1. 1H-MoSe2 monolayer, free-standing, with one top-side Se point vacancy and one Ru atom, where it lands from above: r2SCAN+rVV10 Bader charge on the Ru atom 0.01 e, Hirshfeld-partitioned spin magnetization on Ru 1.85 Bohr magnetons, total spin moment M_tot 2 Bohr magnetons, r_min(Ru–Mo) 2.61 angstrom